Computed values

r2SCAN+U predicts that SrMn2UO6 (Fm-3m) has a ρ_calc of 5.38 g/cm3.
r²SCAN gives orthorhombic Ca5IrGe2 (Fmmm) a ρ_calc of 4.21 g/cm3, a formation energy with respect to competing phases of 64 meV/atom, an atomisation energy per atom of 3.75 eV per atom and a total density of states (TDOS) at EF of 0.27 per eV per atom.
r²SCAN gives tetragonal Zr4CrSi3 (I4/mcm) a ρ_calc of 5.88 g/cm3, a formation energy with respect to competing phases of 81 meV/atom, an atomisation energy per atom of 5.78 eV per atom and a total density of states (TDOS) at EF of 0.51 per eV per atom.
r2SCAN+rVV10 gives monoclinic K2BiBr6 (P2_1/c) a ρ_calc of 4.23 g/cm3, a formation energy with respect to competing phases of 64 meV/atom and an atomisation energy per atom of 2.70 eV per atom.
r2SCAN+U gives monoclinic TlLaCo2O6 (P2_1) a ρ_calc of 8.22 g/cm3 and a formation energy with respect to competing phases of 64 meV/atom.
r²SCAN predicts that hexagonal Ni3In2Pb (P6/mmm) has a ρ_calc of 9.71 g/cm3, a formation energy with respect to competing phases of 21 meV/atom, an atomisation energy per atom of 3.72 eV per atom and a total density of states (TDOS) at EF of 0.63 per eV per atom.
r2SCAN+rVV10 gives tetragonal hafnyl fluoride (HfOF2) (I4_122) a ρ_calc of 4.70 g/cm3, a formation energy with respect to competing phases of 159 meV/atom and an atomisation energy per atom of 6.69 eV per atom.
GGA-PBE predicts that cubic mercury(II) telluride (HgTe) (Pa-3) has a ρ_calc of 8.16 g/cm3, a formation energy with respect to competing phases of 80 meV/atom, an atomisation energy per atom of 1.39 eV per atom and a total density of states (TDOS) at EF of 0.014 per eV per atom. In the lab, HgTe (F-43m) shows a density of 8.079 g/cm³ (single crystal, 290 K) and a cohesive energy of 1.6 eV per atom (298 K).